{"formula": "Sc₂EuSe₄", "sg": "Pnma", "xc": "r²SCAN", "electrons per atom (filled shells, Eu 5d)": 1.4, "electrons per atom (filled shells, Eu 4f)": 6.9, "band centre from the valence band top (filled shells, Eu 4f) [eV]": -0.07, "electrons per atom (filled shells, Sc 3d)": 1.6, "electrons per atom (filled shells, Se 4p)": 4.7, "band centre from the valence band top (filled shells, Se 4p) [eV]": -3.46}
{"formula": "ScAg2Ga", "sg": "F-43m", "xc": "r²SCAN", "electrons per atom (filled shells, Ga 4p)": 2.8, "band centre from the Fermi level (filled shells, Ga 4p) [eV]": -2.62}
{"formula": "RhSr₄", "sg": "Cmce", "xc": "r2SCAN+rVV10", "electrons per atom (filled shells, Rh 4d)": 9.2, "band centre from the Fermi level (filled shells, Rh 4d) [eV]": -1.67}
{"formula": "Ba2PdPtCu6", "sg": "R-3m", "xc": "r²SCAN", "electrons per atom (filled shells, Ba 5p)": 6.0, "band centre from the Fermi level (filled shells, Ba 5p) [eV]": -13.94, "electrons per atom (filled shells, Pd 4d)": 9.6, "band centre from the Fermi level (filled shells, Pd 4d) [eV]": -2.58, "electrons per atom (filled shells, Pt 5d)": 9.3, "band centre from the Fermi level (filled shells, Pt 5d) [eV]": -3.24}
{"formula": "Ir₅CoV₄", "sg": "P4/mmm", "xc": "r²SCAN", "electrons per atom (filled shells, V 3d)": 3.9, "band centre from the Fermi level (filled shells, V 3d) [eV]": -2.14, "electrons per atom (filled shells, Co 3d)": 7.6, "band centre from the Fermi level (filled shells, Co 3d) [eV]": -3.06, "electrons per atom (filled shells, Ir 5d)": 7.9, "band centre from the Fermi level (filled shells, Ir 5d) [eV]": -3.51}
{"formula": "Sn₄IrNi₃Sr₂", "sg": "P-4m2", "xc": "r²SCAN", "electrons per atom (filled shells, Sn 5p)": 3.1, "band centre from the Fermi level (filled shells, Sn 5p) [eV]": -2.96}
{"formula": "C₁₄H₈Br₂F₂O₂", "sg": "P2₁/c", "xc": "r2SCAN+rVV10", "electrons per atom (filled shells, C 2p)": 2.7, "band centre from the valence band top (filled shells, C 2p) [eV]": -4.87, "electrons per atom (filled shells, H 1s)": 0.7, "band centre from the valence band top (filled shells, H 1s) [eV]": -5.85, "electrons per atom (filled shells, O 2p)": 4.2, "band centre from the valence band top (filled shells, O 2p) [eV]": -5.50}
{"formula": "SnPdAg₂F₈", "sg": "P-1", "xc": "r²SCAN", "electrons per atom (filled shells, Ag 4d)": 9.9, "band centre from the valence band top (filled shells, Ag 4d) [eV]": -1.05, "electrons per atom (filled shells, Pd 4d)": 8.5, "band centre from the valence band top (filled shells, Pd 4d) [eV]": -1.45, "electrons per atom (filled shells, Sn 5s)": 0.5, "band centre from the valence band top (filled shells, Sn 5s) [eV]": -8.61}
{"formula": "In₂Cu₂La", "sg": "C2/m", "xc": "r²SCAN", "electrons per atom (filled shells, La 5d)": 2.2, "band centre from the Fermi level (filled shells, La 5d) [eV]": -2.25, "electrons per atom (filled shells, La 4f)": 0.2, "band centre from the Fermi level (filled shells, La 4f) [eV]": -1.65, "electrons per atom (filled shells, Cu 3d)": 9.7, "band centre from the Fermi level (filled shells, Cu 3d) [eV]": -3.28}
{"formula": "WCoTeO₆", "sg": "P2₁2₁2", "xc": "r2SCAN+U+rVV10", "electrons per atom (filled shells, Te 5p)": 1.8, "band centre from the valence band top (filled shells, Te 5p) [eV]": -4.73, "electrons per atom (filled shells, O 2p)": 4.9, "band centre from the valence band top (filled shells, O 2p) [eV]": -3.21}
{"formula": "TaAuAl2", "sg": "P4/mmm", "xc": "r²SCAN", "electrons per atom (filled shells, Ta 5d)": 4.5, "band centre from the Fermi level (filled shells, Ta 5d) [eV]": -2.55, "electrons per atom (filled shells, Au 5d)": 9.5, "band centre from the Fermi level (filled shells, Au 5d) [eV]": -5.93, "electrons per atom (filled shells, Al 3p)": 2.2, "band centre from the Fermi level (filled shells, Al 3p) [eV]": -4.38}
{"formula": "Cs₃BrCl₂", "sg": "P-3m1", "xc": "r2SCAN+rVV10", "electrons per atom (filled shells, Cs 5p)": 6.0, "band centre from the valence band top (filled shells, Cs 5p) [eV]": -6.12, "electrons per atom (filled shells, Br 4p)": 5.8, "band centre from the valence band top (filled shells, Br 4p) [eV]": -0.13, "electrons per atom (filled shells, Cl 3p)": 5.8, "band centre from the valence band top (filled shells, Cl 3p) [eV]": -0.59}
{"formula": "BiLa₅", "sg": "Cmmm", "xc": "r²SCAN", "electrons per atom (filled shells, Bi 6p)": 3.5, "band centre from the Fermi level (filled shells, Bi 6p) [eV]": -2.74}
{"formula": "K2Na2HgSb2", "sg": "R-3m", "xc": "r2SCAN+rVV10", "electrons per atom (filled shells, K 3p)": 6.0, "band centre from the valence band top (filled shells, K 3p) [eV]": -14.49, "electrons per atom (filled shells, Hg 5d)": 9.9, "band centre from the valence band top (filled shells, Hg 5d) [eV]": -7.05, "electrons per atom (filled shells, Sb 5s)": 1.8, "band centre from the valence band top (filled shells, Sb 5s) [eV]": -8.19}
{"formula": "NaLiCO3", "sg": "P-62m", "xc": "r²SCAN", "electrons per atom (filled shells, C 2p)": 1.4, "band centre from the valence band top (filled shells, C 2p) [eV]": -5.96, "electrons per atom (filled shells, O 2p)": 4.9, "band centre from the valence band top (filled shells, O 2p) [eV]": -3.08}
{"formula": "GaInMg₅", "sg": "C2/c", "xc": "r²SCAN", "electrons per atom (filled shells, Ga 4p)": 3.5, "band centre from the Fermi level (filled shells, Ga 4p) [eV]": -2.51}
{"formula": "Bi₂ErO₄I", "sg": "P4/mmm", "xc": "r²SCAN", "electrons per atom (filled shells, Er 5d)": 1.1, "band centre from the valence band top (filled shells, Er 5d) [eV]": -3.45, "electrons per atom (filled shells, Bi 6s)": 1.7, "band centre from the valence band top (filled shells, Bi 6s) [eV]": -8.70, "electrons per atom (filled shells, Bi 6p)": 1.5, "band centre from the valence band top (filled shells, Bi 6p) [eV]": -3.81}
{"formula": "MgZr2Nb", "sg": "P4/mmm", "xc": "r²SCAN", "electrons per atom (filled shells, Zr 4d)": 3.2, "band centre from the Fermi level (filled shells, Zr 4d) [eV]": -1.28, "electrons per atom (filled shells, Nb 4d)": 4.4, "band centre from the Fermi level (filled shells, Nb 4d) [eV]": -1.24}
{"formula": "Os₆La₄O₁₉", "sg": "I23", "xc": "r²SCAN", "electrons per atom (filled shells, La 5d)": 1.0, "band centre from the Fermi level (filled shells, La 5d) [eV]": -4.96, "electrons per atom (filled shells, La 4f)": 0.2, "band centre from the Fermi level (filled shells, La 4f) [eV]": -3.79, "electrons per atom (filled shells, Os 5d)": 5.5, "band centre from the Fermi level (filled shells, Os 5d) [eV]": -4.88}
{"formula": "AgSr₂Si₂", "sg": "C2/m", "xc": "r²SCAN", "electrons per atom (filled shells, Ag 4d)": 9.8, "band centre from the Fermi level (filled shells, Ag 4d) [eV]": -5.15, "electrons per atom (filled shells, Si 3p)": 3.7, "band centre from the Fermi level (filled shells, Si 3p) [eV]": -2.00}
{"formula": "ZnCo₂Zr₈", "sg": "C2/m", "xc": "r²SCAN", "electrons per atom (filled shells, Zr 4d)": 3.2, "band centre from the Fermi level (filled shells, Zr 4d) [eV]": -1.79, "electrons per atom (filled shells, Co 3d)": 7.9, "band centre from the Fermi level (filled shells, Co 3d) [eV]": -1.98, "electrons per atom (filled shells, Zn 3d)": 9.9, "band centre from the Fermi level (filled shells, Zn 3d) [eV]": -7.39}
{"formula": "AlNb₄Ti", "sg": "P2₁/m", "xc": "r²SCAN", "electrons per atom (filled shells, Ti 3d)": 2.7, "band centre from the Fermi level (filled shells, Ti 3d) [eV]": -1.32, "electrons per atom (filled shells, Nb 4d)": 4.3, "band centre from the Fermi level (filled shells, Nb 4d) [eV]": -1.64, "electrons per atom (filled shells, Al 3p)": 2.3, "band centre from the Fermi level (filled shells, Al 3p) [eV]": -2.53}
{"formula": "ZrTi2Ni2", "sg": "P4/mbm", "xc": "r²SCAN", "electrons per atom (filled shells, Zr 4d)": 3.3, "band centre from the Fermi level (filled shells, Zr 4d) [eV]": -1.72, "electrons per atom (filled shells, Ti 3d)": 2.9, "band centre from the Fermi level (filled shells, Ti 3d) [eV]": -1.82, "electrons per atom (filled shells, Ni 3d)": 8.8, "band centre from the Fermi level (filled shells, Ni 3d) [eV]": -2.41}
{"formula": "cubic TaScPb₂O₆", "sg": "Fm-3m", "xc": "r²SCAN", "electrons per atom (filled shells, Pb 6s)": 1.9, "band centre from the valence band top (filled shells, Pb 6s) [eV]": -5.86, "electrons per atom (filled shells, Pb 6p)": 0.8, "band centre from the valence band top (filled shells, Pb 6p) [eV]": -3.02, "electrons per atom (filled shells, Sc 3d)": 1.2, "band centre from the valence band top (filled shells, Sc 3d) [eV]": -2.90}